First-principles data

PBEsol predicts that the band of the O-H stretch of OH bonded to Hf (one mode per cell) at the reacting site before the step O-H* + Hf(OMe)4 → O-Hf(OMe)3* + MeOH on HfO2(-111) (monoclinic, hydroxylated, terminal OH 2.3/nm², bridging OH 2.3/nm²) (A_cell = 1.3 nm²) (remark: not checked against measurements) has an out-of-plane IR intensity per cell of 11 km/mol. B2GP-PLYP-D3(BJ)//ωB97X-D3(BJ) gives the gas-phase dissociative electron attachment e⁻ + HfH(iPr)3 → HfH(iPr)2 + iPr⁻ (remark: not checked against measurements) a 0 K thermochemical limit for the reaction of 3.60 eV.